crystal, system, theory, remark, result
hydrogen-terminated Si(001)-2×1 surface with SB steps in the rebonded configuration, "reaction BCl3(g) + H* → BCl2* + HCl(g) (exchange with a surface group; the two bonds swap partners) at a surface Si atom that is rebonded to a step, periodic surface cell, 4.73 nm²", transition-state theory on RPBE//r2SCAN+rVV10, not checked against measurements, "log10 r (r in s⁻¹ per free site), from the gas phase at 1 Torr and 400 °C -11.5; log10 r (r in s⁻¹ per free site), from the gas phase at 1 Torr and 600 °C -8.3; log10 r (r in s⁻¹ per free site), from the gas phase at 1 Torr and 800 °C -6.2; log10 r (r in s⁻¹ per free site), from the gas phase at 1 Torr and 1000 °C -4.7"
Cl-terminated Ge(111) (one Cl per surface Ge atom), "etch step (*Ge)3GeCl + MeOH(g) → (*Ge)3Ge(OCH3) + HCl(g) (MeOH replacing Cl), supercell cross-section 1.25 nm²", transition-state theory on r2SCAN+rVV10, this method missed its lab check on barriers, log₁₀ of the barrier-crossing rate (s⁻¹ per free site) from the gas phase at 25 °C and 1 Torr -15.7; log₁₀ of the barrier-crossing rate (s⁻¹ per free site) from the gas phase at 250 °C and 1 Torr -8.9; log₁₀ of the barrier-crossing rate (s⁻¹ per free site) from the gas phase at 600 °C and 1 Torr -5.1; log10(k/s⁻¹) for barrier crossing from the adsorbed state at 25 °C -8.9; log10(k/s⁻¹) for barrier crossing from the adsorbed state at 250 °C -0.9
otherwise H-covered Si(001)-2×1, "reaction SiCl4(g) → SiCl3* + Cl* (dissociative adsorption; SiCl3 goes to the Ge atom and Cl to the Si atom) at the two atoms of one dimer (bare Si and bare Ge), 2.36 nm² cell", transition-state theory on RPBE//r2SCAN+rVV10, r2SCAN+rVV10 missed its lab check on barriers, "log10 r (r in s⁻¹ per free site), from the gas phase at 1 Torr and 400 °C -4.6; log10 r (r in s⁻¹ per free site), from the gas phase at 1 Torr and 600 °C -3.1; log10 r (r in s⁻¹ per free site), from the gas phase at 1 Torr and 800 °C -2.2; log10 r (r in s⁻¹ per free site), from the gas phase at 1 Torr and 1000 °C -1.5"
"Si0.75Ge0.25(001)-2×1 with Cl surface coverage, in-plane lattice constant fixed to that of Si (ε = −1.0%)", "reaction H2(g) + Cl* → H* + HCl(g) (exchange with a surface group; the two bonds swap partners) at a surface Si atom, periodic surface cell, 2.36 nm²", transition-state theory on RPBE//r2SCAN+rVV10, not checked against measurements; one random arrangement of the alloy, "log10 r (r in s⁻¹ per free site), from the gas phase at 1 Torr and 400 °C -13.5; log10 r (r in s⁻¹ per free site), from the gas phase at 1 Torr and 600 °C -9.4; log10 r (r in s⁻¹ per free site), from the gas phase at 1 Torr and 800 °C -6.8; log10 r (r in s⁻¹ per free site), from the gas phase at 1 Torr and 1000 °C -5.0"
a-SiO2 (4.1 OH/nm²), "etch step (*O)2SiF2 + PF3(g) → (*O)SiF3 + *OPF2 (PF3 breaking the Si-O back bond; once the site has reacted with 1 HF), Si site with initial bond lengths Si-F 1.57, 1.58 Å and Si-O 1.60, 1.61 Å, breaking the 1.61 Å bond, 1.45 nm² cell", transition-state theory on HSE06-D3(BJ)//r2SCAN+rVV10, "r2SCAN+rVV10 missed its lab check on barriers; one patch of a glass that a learned potential made; one site of one small amorphous model; the surface is metastable, as it has a lower form", log₁₀ of the barrier-crossing rate (s⁻¹ per free site) from the gas phase at 25 °C and 1 Torr -27.5; log₁₀ of the barrier-crossing rate (s⁻¹ per free site) from the gas phase at 250 °C and 1 Torr -15.4; log₁₀ of the barrier-crossing rate (s⁻¹ per free site) from the gas phase at 600 °C and 1 Torr -8.7; log10(k/s⁻¹) for barrier crossing from the adsorbed state at 25 °C -25.8; log10(k/s⁻¹) for barrier crossing from the adsorbed state at 250 °C -9.9; log10(k/s⁻¹) for barrier crossing from the adsorbed state at 600 °C -1.5
"H-covered (0001) surface of the 4H polytype of SiC, with bilayer steps", "reaction SiH3(g) + H* → SiH4(g) (abstraction by a radical) at a surface C atom at a step's edge, periodic surface cell, 2.62 nm²", transition-state theory on ωB97M-V//r2SCAN+rVV10, r2SCAN+rVV10 missed its lab check on barriers; a barrierless path may exist, "log10 r (r in s⁻¹ per free site), from the gas phase at 1 Torr and 1100 °C 2.1; log10 r (r in s⁻¹ per free site), from the gas phase at 1 Torr and 1350 °C 2.5; log10 r (r in s⁻¹ per free site), from the gas phase at 1 Torr and 1600 °C 2.8"
"fluorinated β-Ga2O3(010), with 11.6 F per nm²", "ligand transfer F* + SiCl4 → Cl* + SiFCl3, which hands Cl to a top Ga atom (originally bonded to 3 F and 2 O; already with 2 Cl in place of as many F), 1.37 nm² cell", transition-state theory on ωB97M-V//r2SCAN+rVV10, "r2SCAN+rVV10 missed its lab check on barriers; the surface is metastable, as it has a lower form", "log10 r (r in s⁻¹ per free site) from the gas phase at 1 Torr, 150 °C -17.9; log10 r (r in s⁻¹ per free site) from the gas phase at 1 Torr, 250 °C -14.2; log10 r (r in s⁻¹ per free site) from the gas phase at 1 Torr, 350 °C -11.7; log10(k/s⁻¹) from the adsorbed state at 150 °C -14.1; log10(k/s⁻¹) from the adsorbed state at 250 °C -9.0; log10(k/s⁻¹) from the adsorbed state at 350 °C -5.6"
clean α-Al2O3(0001) surface, "etch step *Al + *OH + HBr(g) → *Al-Br + H2O(g) (HBr turning OH into H2O; once the site has reacted with 1 HBr), supercell cross-section 1.37 nm²", transition-state theory on rev-vdW-DF2//r2SCAN+rVV10, not checked against measurements; the barrier may be largely the molecule's release from another site; the products lie above the transition state, log₁₀ of the barrier-crossing rate (s⁻¹ per free site) from the gas phase at 600 °C and 1 Torr 4.2; log10(k/s⁻¹) for barrier crossing from the adsorbed state at 25 °C 3.1; log10(k/s⁻¹) for barrier crossing from the adsorbed state at 250 °C 7.2; log10(k/s⁻¹) for barrier crossing from the adsorbed state at 600 °C 9.4
"hydroxylated monoclinic ZrO2(-111), with 2.3 terminal OH, 2.3 bridging OH and 2.3 H2O per nm²", "reaction O-H* + GaMe3 → O-GaMe2* + CH4 (first ligand exchange), periodic surface cell, 1.33 nm²", transition-state theory on ωB97M-V//r2SCAN+rVV10, r2SCAN+rVV10 missed its lab check on barriers, "log10 r (r in s⁻¹ per free site), from the gas phase at 1 Torr and 200 °C 2.0; log10 r (r in s⁻¹ per free site), from the gas phase at 1 Torr and 300 °C 1.6; log10 r (r in s⁻¹ per free site), from the gas phase at 1 Torr and 400 °C 1.3"
"β-Si3N4 (0001) surface with NH2 and NH densities of 6.0 and 6.0 nm⁻², respectively", "reaction N-WF5* + NH3 → N-WF4(NH2)* + HF (co-reactant's ligand exchange; following N-H* + WF6 → N-WF5* + HF; the grafted W is bonded to one N of the surface; one surface proton has also moved), periodic surface cell, 1.50 nm²", transition-state theory on HSE06-D3(BJ)//r2SCAN+rVV10, r2SCAN+rVV10 missed its lab check on barriers; the products lie above the transition state, "log10 r (r in s⁻¹ per free site), from the gas phase at 1 Torr and 100 °C -5.2; log10 r (r in s⁻¹ per free site), from the gas phase at 1 Torr and 200 °C -4.0; log10 r (r in s⁻¹ per free site), from the gas phase at 1 Torr and 300 °C -3.1; log10 r (r in s⁻¹ per free site), from the gas phase at 1 Torr and 400 °C -2.5; log10(k/s⁻¹) from the adsorbed state at 100 °C 0.0; log10(k/s⁻¹) from the adsorbed state at 200 °C 2.2"
H-covered GaN(0001)-2×2 with N adatoms, "reaction Ga(CH3)3(g) + H* → Ga(CH3)2* + CH4(g) (exchange with a surface group; the molecule's C atom bonds to the surface group's H atom, and the rest of the molecule stays on the surface) at a surface N adatom, 1.05 nm² cell", transition-state theory on HSE06-D3(BJ)//r2SCAN+rVV10, not checked against measurements; a lower path may exist, "log10 r (r in s⁻¹ per free site), from the gas phase at 1 Torr and 700 °C -1.7; log10 r (r in s⁻¹ per free site), from the gas phase at 1 Torr and 900 °C -1.2; log10 r (r in s⁻¹ per free site), from the gas phase at 1 Torr and 1100 °C -0.8"
"Si(001) 2×1 surface, H-terminated away from the reaction site, with one Ga atom immediately beneath the site", "reaction Ge2H6(g) → GeH3* + GeH3* (dissociative adsorption) at the two atoms of one dimer (bare Si and bare Si), periodic surface cell, 2.36 nm²", transition-state theory on r2SCAN+rVV10, this method missed its lab check on barriers, "log10 r (r in s⁻¹ per free site), from the gas phase at 1 Torr and 400 °C 1.3; log10 r (r in s⁻¹ per free site), from the gas phase at 1 Torr and 600 °C 1.5; log10 r (r in s⁻¹ per free site), from the gas phase at 1 Torr and 800 °C 1.7; log10 r (r in s⁻¹ per free site), from the gas phase at 1 Torr and 1000 °C 1.9; log10(k/s⁻¹) from the adsorbed state at 400 °C 9.2; log10(k/s⁻¹) from the adsorbed state at 600 °C 10.0"
AlN (0001) face covered with adsorbed hydrogen, "reaction AlCl3(g) + H* → AlCl2* + HCl(g) (exchange with a surface group; the molecule's Cl atom bonds to the surface group's H atom, and the rest of the molecule stays on the surface) at a surface Al atom, 0.75 ML H coverage, 1.00 nm² surface cell", transition-state theory on r2SCAN+rVV10, not checked against measurements; a higher saddle may lie on the way; a lower path may exist; the barrier may be largely the molecule's release from another site, "log10 r (r in s⁻¹ per free site), from the gas phase at 1 Torr and 1100 °C 2.0; log10 r (r in s⁻¹ per free site), from the gas phase at 1 Torr and 1350 °C 2.1; log10 r (r in s⁻¹ per free site), from the gas phase at 1 Torr and 1600 °C 2.1; log10(k/s⁻¹) from the adsorbed state at 1100 °C 3.3; log10(k/s⁻¹) from the adsorbed state at 1350 °C 5.0; log10(k/s⁻¹) from the adsorbed state at 1600 °C 6.2"
otherwise H-terminated GaN(0001) with one Si atom substituted at the nearest equivalent top-layer site not bonded to the reaction site, "reaction NH3(g) + CH3* → NH2* + CH4(g) (exchange with a surface group; the molecule's H atom bonds to the surface group's C atom, and the rest of the molecule stays on the surface) at a surface Ga atom, 0.75 ML H coverage, H on an adjacent Ga, 1.05 nm² surface cell", transition-state theory on HSE06-D3(BJ)//r2SCAN+rVV10, not checked against measurements, "log10 r (r in s⁻¹ per free site), from the gas phase at 1 Torr and 700 °C 4.1; log10 r (r in s⁻¹ per free site), from the gas phase at 1 Torr and 900 °C 3.8; log10 r (r in s⁻¹ per free site), from the gas phase at 1 Torr and 1100 °C 3.6; log10(k/s⁻¹) from the adsorbed state at 700 °C 5.4; log10(k/s⁻¹) from the adsorbed state at 900 °C 6.7; log10(k/s⁻¹) from the adsorbed state at 1100 °C 7.6"
β-ZrF4(100) with one added ZrF4 unit, "ligand transfer F* + SiCl4 → Cl* + SiFCl3, which hands Cl to the added Zr atom (originally bonded to 6 F), 1.54 nm² cell", transition-state theory on RPBE//r2SCAN+rVV10, r2SCAN+rVV10 missed its lab check on barriers, "log10 r (r in s⁻¹ per free site) from the gas phase at 1 Torr, 150 °C -13.2; log10 r (r in s⁻¹ per free site) from the gas phase at 1 Torr, 250 °C -10.6; log10 r (r in s⁻¹ per free site) from the gas phase at 1 Torr, 350 °C -8.9"
"a-Si2N2O with coverages of 1.7 nm⁻² for NH2, 3.4 nm⁻² for OH and 3.4 nm⁻² for NH", "etch step (*NH)2(*O)Si(OH) + HF(g) → (*NH)(*O)SiF(OH) + *NH2 (HF breaking the Si-N back bond, with a neighbouring group of the surface as the proton's relay), Si site with initial bond lengths Si-O 1.62, 1.66 Å and Si-N 1.70, 1.73 Å, breaking the 1.70 Å bond, 1.18 nm² cell", transition-state theory on r2SCAN+rVV10, "this method missed its lab check on barriers; a higher saddle may lie on the way; its edge-sharing tetrahedra may be unusually reactive; one patch of a glass that a learned potential made; one site of one small amorphous model; the surface is metastable, as it has a lower form", log₁₀ of the barrier-crossing rate (s⁻¹ per free site) from the gas phase at 250 °C and 1 Torr -3.4; log₁₀ of the barrier-crossing rate (s⁻¹ per free site) from the gas phase at 600 °C and 1 Torr -1.1; log10(k/s⁻¹) for barrier crossing from the adsorbed state at 25 °C -11.8; log10(k/s⁻¹) for barrier crossing from the adsorbed state at 250 °C -1.4; log10(k/s⁻¹) for barrier crossing from the adsorbed state at 600 °C 4.1
Al(111) at zero adsorbate coverage, "etch step HBr(g) → Br (on 1 Al) + H (on 3 Al) (HBr breaking its H-Br bond), 1.10 nm^2 surface supercell", transition-state theory on r2SCAN+rVV10, not checked against measurements, "log10 r (r in s⁻¹ per free site) from the gas phase at 1 Torr, 600 °C 4.5"
amorphous HfO2 with 6.7 F/nm², "ligand transfer F* + SiCl4 → Cl* + SiFCl3, which hands Cl to a top Hf atom (originally bonded to 5 F and 1 O), 1.19 nm^2 surface supercell", transition-state theory on r2SCAN+rVV10, "this method missed its lab check on barriers; one patch of a glass that a learned potential made; the surface is metastable, as it has a lower form", "log10 r (r in s⁻¹ per free site) from the gas phase at 1 Torr, 150 °C -1.9; log10 r (r in s⁻¹ per free site) from the gas phase at 1 Torr, 250 °C -1.5; log10 r (r in s⁻¹ per free site) from the gas phase at 1 Torr, 350 °C -1.1; log10(k/s⁻¹) from the adsorbed state at 150 °C 2.1; log10(k/s⁻¹) from the adsorbed state at 250 °C 3.9; log10(k/s⁻¹) from the adsorbed state at 350 °C 5.2"
fluorinated hexagonal wurtzite (P6_3mc) ZnO(10-10) with 11.9 F/nm², "ligand transfer F* + SiHCl(CH3)2 → Cl* + SiHF(CH3)2, which hands Cl to a top Zn atom (originally bonded to 4 F and 1 O), 1.34 nm^2 surface supercell", transition-state theory on rev-vdW-DF2//r2SCAN+rVV10, "r2SCAN+rVV10 missed its lab check on barriers; a lower path may exist; the surface is metastable, as it has a lower form", "log10 r (r in s⁻¹ per free site) from the gas phase at 1 Torr, 150 °C -1.2; log10 r (r in s⁻¹ per free site) from the gas phase at 1 Torr, 250 °C -0.8; log10 r (r in s⁻¹ per free site) from the gas phase at 1 Torr, 350 °C -0.5; log10(k/s⁻¹) from the adsorbed state at 150 °C 6.0; log10(k/s⁻¹) from the adsorbed state at 250 °C 7.2; log10(k/s⁻¹) from the adsorbed state at 350 °C 8.0"
bare c(4×4)β-reconstructed GaAs(001) surface, "reaction H2(g) → H* + H* (dissociative adsorption) at the two atoms of one dimer (bare As and bare As), dimer in the middle position of its block, in-plane cell area 1.28 nm²", transition-state theory on HSE06-D3(BJ)//r2SCAN+rVV10, r2SCAN+rVV10 missed its lab check on barriers, "log10 r (r in s⁻¹ per free site), from the gas phase at 1 Torr and 400 °C -11.6; log10 r (r in s⁻¹ per free site), from the gas phase at 1 Torr and 550 °C -8.7; log10 r (r in s⁻¹ per free site), from the gas phase at 1 Torr and 700 °C -6.7"